First-principles data

formula	system	functional	remark	XPS chemical shift of C 1s with respect to C bonded to 3 H and one Si in gaseous (dimethylamino)trimethylsilane [eV]	initial-state shift ΔE_init(C 1s) relative to C bonded to 3 H and Si in a free Me3SiNMe2 molecule [eV]	final-state (relaxation) part of the C 1s binding-energy shift vs C bound to 3 H and one Si in gaseous (dimethylamino)trimethylsilane [eV]
α-cristobalite SiO2(101) surface with 4.9 NH2 groups per nm²	C atom (in C3H9Si; bonded to 3 H and Si; one of 3 alike) of the adsorbed product of the step N-H* + SiMe3(NMe2) → N-SiMe3* + HNMe2, coverage 0.61 × 10¹⁴ cm⁻²	r2SCAN ΔSCF on r2SCAN+rVV10 geometries	not checked against measurements; one of several forms of this termination; the surface is metastable, as it has a lower form; the product may have lower forms	-1.11	-0.46	-0.65